Computed values

amorphous Ga-Zn oxide (Ga:Zn = 5:1), O atom (bonded to 2 Ga and 1 Zn; 3.86 Å from the defect) at interstitial H (charge -1; as H on metal; nearest metals Zn at 1.6 Å, Ga at 1.7 Å, Ga at 3.0 Å, Ga at 3.1 Å and Ga at 3.6 Å); r²SCAN (remark: such values missed their lab check; a learned potential made the glass; usually not the lowest form at this charge); ¹⁷O quadrupole coupling constant (C_Q): 4.05 MHz; asymmetry parameter of the nuclear quadrupole interaction: 0.45
an O vacancy near the interface of amorphous SiO2 on β-Ga2O3(010), 5.3 Å into the β-Ga2O3 from interface 1, at a site bonded to 3 Ga; HSE (remark: one site in one model; a metastable level; this method missed its lab check; includes rebonding); vertical level above valence band of β-Ga2O3 (charge +1 to 0): 3.97 eV; reorganization energy in the final charge state, q = +1 → 0: 1.42 eV; vertical level above valence band of β-Ga2O3 (charge 0 to +1): 0.70 eV; reorganization energy in the final charge state, q = 0 → +1: 1.85 eV; 1D configuration coordinate offset ΔQ, charge states +1/0: 8.5 amu^½ Å
amorphous ZrF₄ model, reaction Zr(NMe2)3* + F* + Ga(NMe2)3(g) → Zr(NMe2)4* + GaF(NMe2)2(g) at a top Zr atom (originally bonded to 6 F), surface unit cell of 1.39 nm²; RPBE//r²SCAN+rVV10 (remark: not checked against measurements; a state may be metastable; one site of one small amorphous model); reaction energy of the ligand's uptake: 1.04 eV
gaseous MnCp(CO)(N2), name: carbonyl(cyclopentadienyl)(dinitrogen)manganese; binary-encounter-Bethe (BEB) theory on Hartree-Fock orbitals with an ωB97M-V threshold (remark: not checked against measurements; a ground state's spin is unsure); electron-impact total ionization cross section (TICS) at 8 eV: 0.182 Å²; electron-impact total ionization cross section (TICS) at 10 eV: 0.639 Å²; electron-impact total ionization cross section (TICS) at 12 eV: 1.49 Å²; electron-impact total ionization cross section (TICS) at 15 eV: 2.71 Å²; electron-impact total ionization cross section (TICS) at 20 eV: 5.76 Å²; electron-impact total ionization cross section (TICS) at 30 eV: 11.3 Å²
Ta(110) with 3.3 Br/nm² on the terrace, etch step *TaBr2 + *Br → TaBr3(g) (the Ta is an adatom, and takes Br from the terrace), surface unit cell of 1.23 nm²; r²SCAN+rVV10 (remark: other bonds change too); ΔZPE of the barrier: -0.01 eV
HfN in #225, vacancy-mediated Ge diffusion, Hf-site species + V_Hf pair, chemical-potential range cut off by elemental precipitation or spontaneous vacancies, stability against other compounds not imposed; RPBE on r²SCAN geometries (remark: the same calculation in r2SCAN missed its lab check; diffusion in real samples may be far faster); Q with thermal equilibrium vacancies (Hf-rich limit): 3.75 eV; Q with thermal equilibrium vacancies (N-rich limit): 2.98 eV
pristine β-Si₃N₄(101̄0), C atom (bonded to 2 C and N) of intact adsorbed aniline, surface coverage 0.76 nm⁻²; r²SCAN+rVV10 (remark: at best metastable, as a reacted form is lower; a bond of the surface opens); minimum bond distance r_min(C–C): 1.38 angstrom; upper end of the C–C bond-length range: 1.40 angstrom; carbon–nitrogen bond length: 1.46 angstrom; z coordinate relative to the highest non-hydrogen atom of the slab without adsorbate: 2.5 angstrom
Co substituting for Al at the Σ9 (221)[1-10] symmetric tilt grain boundary in CsCl-type RuAl, one solute atom per 0.80 nm²; GGA-PBEsol (remark: not checked against measurements; the fracture surfaces are metastable); change in ideal work of separation per segregant atom, Rice-Wang thermodynamic model, segregant at its most favourable site on either fracture surface (negative if embrittling): 0.33 eV
the 180° domain wall on (10-10) in wurtzite CuBr, the zigzag inversion boundary IDB*; r²SCAN+rVV10 (remark: not checked against measurements; the functionals may have ended in unlike forms of the wall; a lower form on the path isn't counted); domain-wall energy: -34.2 mJ/m²
H₂O₂-induced oxidation in water of the Si–Ge linkage in a Si(GeH₃)(OH)₂–GeH₃ cluster representing SiGe, 6 additional explicit water molecules, 1 M etchant, stepwise oxidation; r²SCAN-D4/SMD//B3LYP-D4 (remark: this method missed its lab check); reactant-complex free energy at 25 °C, referenced to the free reactants: 6.4 kJ mol⁻¹; G(TS1) − G(separated reactants) for Si–O bond formation with H transfer at 25 °C: 54.3 kJ mol⁻¹; Gibbs free energy of the intermediate (adduct) relative to the separated reactants at 25 °C: 42.2 kJ mol⁻¹; ΔG_TS2 relative to the separated reactants, concerted Ge-O formation, Si-Ge and O-O scission and 2 H transfers, 25 °C: 31.7 kJ mol⁻¹; ΔG(separated reactants → product complex) at 25 °C: -451.9 kJ mol⁻¹
an extra C atom in amorphous Ru72B28, in one cell, at the highest saddle of the easiest endless path, with nearby atoms Ru 1.92, Ru 1.96, Ru 2.01, Ru 2.03, Ru 2.05 Å away, without zero-point energy; r²SCAN (remark: not checked against measurements; a site's energy may be too low, if the glass itself settled; a most stable site has a host atom moved to another place, and a lower one may have been missed; for H in metallic glasses such barriers are mostly above the measured ones; a learned potential made the glass); activation barrier for diffusion: 1.94 eV
bixbyite In₂O₃ in #206, Al atom occupying an In lattice site paired with a Zn atom occupying an In lattice site, Q = -1 e, one In site with CN = 6, d(In–O) = 2.18 Å, the other with CN = 6, d(In–O) = 2.13–2.23 Å; r²SCAN (remark: such values missed their lab check); O 1s binding energy shift relative to defect-free bulk in the initial-state approximation (single atom 3.4 Å from the defect centre): -0.53 eV; O 1s binding energy shift relative to defect-free bulk in the initial-state approximation (single atom 3.5 Å from the defect centre): -0.54 eV; O 1s binding energy shift relative to defect-free bulk in the initial-state approximation (single atom 3.6 Å from the defect centre): -0.66 eV
Ga₂O₃ with an amorphous structure, O atom (bonded to 3 Ga; 3.85 Å from the defect) at interstitial H (charge +1; as a hydroxyl; nearest metals Ga at 2.4 Å, Ga at 2.4 Å, Ga at 2.6 Å, Ga at 2.7 Å and Ga at 3.4 Å); LAK on r²SCAN geometries (remark: such values missed their lab check; a learned potential made the glass); ¹⁷O quadrupole coupling constant (C_Q): 5.05 MHz
Mg at the Ir(111)/3C-SiC(111) coincidence interface with Si-terminated SiC, on the most open Ir position, 1 solute per 0.77 nm², 4:3 surface-cell ratio, 30° in-plane rotation, SiC under 1.9% and 1.9% strain; r²SCAN (remark: not checked against measurements; an idealized interface, with no sites tried inside the SiC); solute segregation energy, referenced to a substitutional site in bulk Ir (negative values favour segregation): -0.62 eV
V₂N in #162, vacancy-mediated Zr diffusion, at a V lattice site with a paired V vacancy, rich limits bounded by the pure elements or by spontaneously forming vacancies, no competing compounds included; optB86b-vdW on r²SCAN geometries (remark: the same calculation in r2SCAN missed its lab check; diffusion in real samples may be far faster); Q with thermal equilibrium vacancies (V-rich limit): 5.16 eV; Q with thermal equilibrium vacancies (N-rich limit): 3.52 eV
amorphous Ga-Zn-O with Ga:Zn = 2:1, Ga atom (neighbours O at 1.85, 1.91, 1.96 and 2.14 Å; nearest metal Ga at 2.79 Å; 1.73 Å from the defect) with the most spin in its sphere at an O vacancy (charge +1; the missing O was bonded to 2 Ga and 1 Zn; nearest metals Ga at 1.7 Å, Zn at 2.3 Å, Ga at 3.1 Å, Ga at 3.3 Å and Ga at 3.4 Å); HSE06 on r²SCAN geometries (remark: a learned potential made the glass; it may ionize in a larger cell; this form is never the stable one in HSE06); s contribution to the local spin moment in the PAW sphere: 0.157 electrons; n_p↑ − n_p↓ within the atomic PAW sphere: 0.101 electrons; local d spin magnetization in the PAW sphere: 0.009 electrons
clean Ir(111) surface, band of the in-plane vibration of H bonded to three Ir (the 3rd highest in wavenumber of 3 such; one mode per cell) at the reacting site after the step SiH3* → SiH2* + H* (earlier: SiH4 dissociates at its bond to H), 1.0 nm² supercell; GGA-PBEsol (remark: not checked against measurements; one H had left the Si atom beforehand, which the equation doesn't show; the product may have lower forms); per-cell infrared absorption intensity for light polarized normal to the surface: 0.0 km/mol
InGaZnO4 (R3m) with Pb on 11.1% of the Zn sites (1.4×10²¹ cm⁻³), crystal with Ga and Zn in separate layers, periodic array of neutral dopants, at the undoped r2SCAN lattice, no spin-orbit coupling; HSE06 on r²SCAN geometries (remark: not checked against measurements; the conduction band edge is ill-defined); dopant-induced shift of the lowest CBM sublevel: -1.597 eV; spectral weight of the lowest level formed by splitting of the conduction band edge E_c: 33 %; doping-induced shift of the second-lowest level of the split conduction band edge: 0.499 eV; spectral weight of the first excited sublevel of the split conduction band minimum (CBM): 66 %
rhombohedral LaAlO₃, Mg atom occupying an Al lattice site paired with an O vacancy, most stable geometry for each charge state; r²SCAN (remark: rough, as the host's stress is far from linear; the supercell may bias an open shell's anisotropy; not checked against measurements); minimum principal component of the elastic dipole tensor for q = 0 (positive = expansive): 2.9 eV; intermediate eigenvalue of the elastic dipole tensor in charge state 0 (positive for lattice expansion): 6.7 eV; largest principal value of the elastic dipole tensor in charge state 0 (positive for lattice expansion): 7.3 eV
wurtzite ZnO in #186, Li atom occupying a Zn lattice site paired with an O vacancy, charge 0, spin 1/2, about Cs symmetry, nucleus: Zn with 3 O at 1.94 to 1.95 Å, with the most spin, mean of 2 alike; HSE (remark: this charge is never the stable one); C_Q(⁶⁷Zn): 36.7 MHz; nuclear quadrupole coupling asymmetry η: 0.08; spin density integrated over the atom's Voronoi cell: 0.201 electrons; atomic s spin population ρ_s (PAW sphere): 0.029 electrons; N_p↑ − N_p↓ in the atom's PAW sphere: 0.034 electrons; d-projected spin magnetization within the atom's PAW sphere: 0.006 electrons
pristine monoclinic HfO₂(1̄11), C atom (bonded to 3 H and Si; one of 3 alike) of intact adsorbed SiHMe3, surface coverage 0.76 nm⁻²; r²SCAN ΔSCF on r²SCAN+rVV10 geometries (remark: not checked against measurements); core-level C 1s binding-energy shift (relative to C bonded to 3 H and Si in gaseous SiHMe3): -0.17 eV; initial-state part of the C 1s shift (relative to C bonded to 3 H and Si in gaseous SiHMe3): 0.85 eV; final-state (screening) part of the C 1s shift (relative to C bonded to 3 H and Si in gaseous SiHMe3): -1.02 eV
pre-reactive complex in the gas-phase reaction of RhF₆ with (CH₃)₃CNH₂ forming Rh((CH₃)₃CNH)F₅ and HF, quartet state; ωB97X-D3(BJ); entropy relative to the separated reactants at 298 K and 1 bar: -136.0 J/(mol K); overall charge on the first reactant's atoms by Hirshfeld (stockholder) partitioning: -0.66 e; net spin population on the first reactant fragment: 2.02
otherwise H-covered 4H-SiC(11-20), reaction H(g) + F* → HF(g) (abstraction by a radical) at a surface Si atom, a neighbouring C bears H, 1.07 nm² cell; ωB97M-V//r²SCAN+rVV10 with a CCSD(T) cluster correction (remark: not checked against measurements); adsorption energy before reaction (negative if bound): 0.02 eV; reaction energy from separated reactants to separated products: 0.79 eV; reaction energy to the adsorbed product state, referenced to the separated reactants, before desorption: 0.56 eV; desorption energy of the gaseous product: 0.23 eV
the gas-phase silylation Sc(Me-amd)Cp2 + Si2H6 → Sc(SiH3)Cp2 + SiH3N(C(CH3)(NCH3))(CH3), Me-amd: N,N'-dimethylacetamidinate; ωB97M-V//ωB97X-D3(BJ) (remark: not checked against measurements; the saddle lies below the separated products; part of the path wasn't followed, so the barrier may be higher); 298 K activation enthalpy for the singlet channel measured from the separated-reactant asymptote: 84.2 kJ mol⁻¹
CuAl2 in I4/mcm, O-S pair (interstitial O and interstitial S), θ phase structure, 96-site supercell, 2.84 Å apart, sharing 2 host neighbours, O beside 4 Al, S beside 4 Al; r²SCAN; excess relaxation volume of the pair over the two separated defects combined: -0.7 Å³; maximum displacement d_max of the host atoms: 0.60 angstrom; closest O-Al contact: 1.84 angstrom; closest S-Al contact: 2.25 angstrom
the aqueous reaction HOCl + GeH3(GeH3) → HCl + GeH2(OH)(GeH3), undissociated molecules at 1 mol/L in pure water, no explicit solvent; ωB97M-V/SMD//B3LYP-D4 (remark: checked against only a few measurements); Δ_rG(25 °C): -268.6 kJ mol⁻¹; reaction energy (electronic, no ZPE or thermal corrections): -275.1 kJ mol⁻¹
H₁₂Si₁₀₈ model of a-Si:H with 10% H, reaction Si-H + NH3 → Si-NH2 + H2 of one molecule with one Si-H bond, one typical site, bond length 1.5 Å, first shell of attacked Si: H 1.50 Å, Si 2.30 Å, Si 2.32 Å, Si 2.32 Å, first shell of leaving H: 1 Si; rev-vdW-DF2 on r²SCAN+rVV10 geometries (remark: not checked against measurements; a learned potential made the glass; other bonds change too; some cells of the glass have a lower form); insertion energy of the intact molecule from the gas phase to a site beside the bond in the empty glass: -0.44 eV
diamond-cubic Ge in #227, H at an interstitial site, at the measured lattice, charge 0, spin 1/2, about D3d symmetry, nucleus: H with 2 Ge at 1.67 to 1.68 Å, part of the defect, 1.67 Å from the atom with the most spin; HSE (remark: this charge is never the stable one; probably depends on the cell's size); weakest principal component of the ¹H hyperfine interaction: -21.4 MHz; intermediate-magnitude principal value of the ¹H hyperfine tensor: -59.0 MHz; ¹H A-tensor principal component of greatest magnitude: -59.0 MHz
clean α-quartz SiO₂(0001) with its dangling bonds closed by Si-O-Si linkages, reaction GaMe3 → GaMe2* + Me* (dissociative adsorption), 1.44 nm² surface cell; HSE06-D3(BJ)//r²SCAN+rVV10 (remark: not checked against measurements; another bond may react more easily; may be largely strain); E(product) − E(separated reactants): 2.24 eV
ScF3(100) at its fivefold site, ligand transfer F* + AlCl(CH3)2 → CH3* + AlFCl(CH3), which hands CH3 to a top Sc atom (originally bonded to 5 F; already with 1 CH3 in place of as many F), 1.62 nm² cell; rev-vdW-DF2//r²SCAN+rVV10 (remark: not checked against measurements; a state may be metastable); overall reaction energy for the lowest-energy surface structure found, separated reactants to separated products: 1.31 eV
Cl on O's site in amorphous In-Ga-Zn oxide (In:Ga:Zn = 1:3:2), at an O site originally bonded to Ga at 1.85 Å, In at 2.09 Å, In at 2.09 Å; HISS (remark: a learned potential made the glass; not checked against measurements; one site in one model); ΔE for filling V_O with ½Cl₂ (q = 0 → +1, E_F = E_CBM, negative if favorable): -0.91 eV
amorphous In-Zn-O with In:Zn = 2:1, Zn atom (bonded to 4 O; 3.53 Å from the defect) at an O vacancy holding one H (charge +1; as H on metal; the missing O was bonded to 4 In; nearest metals In at 1.9 Å, In at 2.4 Å, In at 2.4 Å, In at 2.8 Å and Zn at 3.5 Å); r²SCAN (remark: not checked against measurements; a learned potential made the glass; without the cell's charged background, about 0.2 eV higher per unit of positive charge; with the core hole its sign may differ); Zn 1s binding energy shift in the initial-state approximation, relative to the Zn mean in the pristine film: -0.14 eV; Zn 1s binding energy shift in the initial-state approximation, relative to the same atom without the defect: -0.04 eV